BEEF-vdW on rev-vdW-DF2 geometries gives an ordered monolayer of the carboxylic acid C7H5F9O2 (R-COOH → RCOO* + ½ H2, R = 1H,1H,2H,2H-perfluorohexyl) on pristine NiAl(110) (remark: this kind of calculation missed its lab check) a most favourable monolayer density in terms of energy per molecule (of 2.47, 2.89 and 3.46) of 2.89 molecules/nm².